DFT results

interstitial H near the interface of nitrided SiO2 on 4H-SiC(11-20), 3.8 Å into the 4H-SiC from interface 2, bonded to 1 C + 1 Si at charge +1, bonded to 3 Si at charge -1; HISS (remark: one site in one model; shallow levels aren't counted); thermodynamically stable charge state with EF at the 4H-SiC valence band maximum 1 e; defect charge state with the Fermi level at the conduction band edge of 4H-SiC -1 e
hydrogen interstitial (H_i) in the vicinity of the Al2O3–4H-SiC(0001) interface, 4.9 Å into the amorphous Al2O3 from interface 1, the Si face, (0001), of 4H-SiC against Al2O3, bonded to 1 O at charge +1, bonded to 2 Al at charge -1; DFT-HSE06 (remark: one site in one model; shallow levels aren't counted; its depth differs with its charge); thermodynamically stable charge state with EF at the 4H-SiC valence band maximum 1 e; defect charge state with the Fermi level at the conduction band edge of 4H-SiC -1 e